DFT results

rev-vdW-DF2 gives the reaction Ru(C2H5)Cp(CO)2* → Ru(C2H4)Cp(CO)2* + H* on Ru(10-11) (remark: this method puts whole depositions too far uphill; a ligand is bound by another atom than usual) a reaction energy relative to isolated adsorbed species, without coadsorbate interactions of -1.92 eV.